First-principles data

Rb₂K₃AuO₂Te (space group No. 25) was studied in SevenNet-0 (machine-learned potential), where its minimum optical phonon frequency ω_min at the Γ point (imaginary modes negative) equals 41.38 cm^-1.

TiRhCuGa (space group No. 216) (-1.2% isotropic strain within the (111) plane) was studied in rMS-RPBEl, where its atomic volume equals 13.7 Å³/atom.

ZnPd₂Cu (space group No. 225) was studied in r2SCAN, where its lattice parameter a equals 6.001 angstrom, its calculated density equals 10.51 g/cm^3 and its average nearest-neighbor distance equals 2.598 angstrom.

TaMoNiPt (space group No. 47) was studied in MN12-SX, where its DOS within ~0.2 eV of EF equals 0.396 states/eV per atom and its avg. Fermi velocity vF equals 7.003 10⁵ m/s.

Ag₂AlGaSe₂Te₂ (space group No. 5) was studied in HSE06, where its calculated density equals 5.407 g/cm^3, its average nearest-neighbor distance equals 2.545 angstrom, its lattice parameter a equals 8.797 angstrom, its unit-cell parameter b equals 11.52 angstrom, its lattice parameter c equals 6.127 angstrom and its conventional-cell β equals 134.1 degrees.

NaMoIn₂F₆ (space group No. 225) was studied in LDA (remark: doubtful: it includes the strain energy of another functional's geometry), where its formation energy equals -2.18 eV atom⁻¹.

AgCu2I4 (space group P-42m) (+2.4% biaxial strain in the (001) plane) was studied in r2SCAN (remark: without LO-TO splitting), where its highest-frequency Γ mode without LO–TO splitting equals 150 cm^-1.

Within PBEsol, TiNi₂P₂ (space group No. 139) is found to have an atomic volume of 12.0 Å³/atom.

Within MACE-MPA-0 (machine-learned potential), FeNi5 (space group P4/mmm) is found to have a minimum optical phonon frequency ω_min at the Γ point (imaginary modes negative) of 108.2 cm^-1.

TaAu (space group No. 123) was studied in PET-OMat-S (machine-learned potential), where its minimum optical phonon frequency ω_min at the Γ point (imaginary modes negative) equals 101.1 cm^-1.

Within LDA, NbReSSe₃ (space group No. 156) is found to have a net magnetic moment μ of 0.00 μ_B/atom.

Within rVV10, zirconium tungstate (space group No. 12) is found to have a CBM effective mass of 0.82 mₑ.